DFT-r2SCAN predicts that Y3ThCu8 (Pmm2) has a density of 7.76 g/cc, a decomposition energy (negative if stable) of 3 meV atom⁻¹, an E_coh per atom of 4.35 eV/atom and a Fermi-level density of states of 0.65 per eV per atom.

DFT-r2SCAN predicts that KPrPd6O8 (Pm-3) has a density of 7.87 g/cc and a decomposition energy (negative if stable) of -28 meV atom⁻¹.